Q: What does GGA-PBEsol give for O diffusion along the (10-11)[1-210] symmetric tilt grain boundary in hcp Ru (remark: the same calculation in r2SCAN missed its lab check)?
A: The relative energy of substitutional O, referenced to the most stable O state there is 0.43 eV and the excess energy of O on an interstitial site over the most favorable O configuration there is 0.00 eV.

Task: estimate the GGA-PBEsol result for oxygen grain boundary diffusion in fcc rhodium at the Σ9 (221)[1-10] symmetric tilt GB (remark: the same calculation in r2SCAN missed its lab check).
Answer: relative energy of substitutional O, referenced to the most stable O state there 0.53 eV and excess energy of O on an interstitial site over the most favorable O configuration there 0.00 eV

Task: estimate the r²SCAN result for O diffusion along the Σ3(112)[1-10] symmetric tilt GB in fcc Al (remark: this method missed its lab check).
Answer: relative energy of substitutional O, referenced to the most stable O state there 0.50 eV and excess energy of O on an interstitial site over the most favorable O configuration there 0.00 eV